Computed values

PBEsol gives a Mo interstitial (Mo_{i}) in Mo3Al [No. 223] (remark: the same calculation in r2SCAN missed its lab check on diffusion in compounds) a migration energy of 0.33 eV and a sum of defect formation energy and migration barrier, stoichiometric crystal at 300 °C of 7.94 eV.

ωB97M-V/SMD//B3LYP-D4 predicts that the first transition state in the aqueous cleavage of the Ti-N bond of Ti(OH)3-NHTi(OH)3 (a cluster model of the oxidised surface of a nitride of Ti) by HF with H3O⁺ (3 further explicit waters, etchant at 1 mol/L, its parts already together, a path on which the metal first binds the new group; at this point: Ti-F forms) has a Wiberg bond index of the Ti–N bond to the leaving group of 0.58, a q_IAO(central Ti) of 1.53 e, an IAO charge on the leaving N of -0.91 e and a Wiberg bond index of the forming Ti–F bond of 0.06.

HSE06 on r2SCAN geometries predicts that an O atom (bonded to 2 Ga and 1 Zn; 2.92 Å from the defect) at an O vacancy holding one H (charge -1; as H on metal; the missing O was bonded to 1 Ga and 3 Zn; nearest metals Zn at 1.8 Å, Zn at 1.9 Å, Zn at 2.0 Å, Ga at 3.0 Å and In at 3.3 Å) in amorphous InGaZnO4 (remark: such values missed their lab check; a learned potential made the glass; it may ionize in a larger cell; metals trap two of the electrons, and in HSE06 such forms are almost never as stable as charge +1; the sign means little, as η is near 1) has a ¹⁷O quadrupolar coupling constant C_Q of 4.95 MHz.

transition-state theory on r2SCAN+rVV10 predicts that MoF6 adsorbed on a full inhibitor layer of 3-hexyne (bound by hexyne → C6H9* + ½ H2; 2.8 per nm²) on clean TiN(100) (supercell area of 1.78 nm²) (remark: not checked against measurements; its electronic state is in doubt; with estimated vibrations) has an E_a(molecular desorption, 400 °C) in the Arrhenius rate law of 3.93 eV, a log10 of the attempt frequency for molecular desorption in s⁻¹ at 400 °C of 16.8, a log10[k_des,mol (s⁻¹)] at 250 °C of -21.1, a log10[k_des,mol (s⁻¹)] at 400 °C of -12.6 and a log10[k_des,mol (s⁻¹)] at 550 °C of -7.3.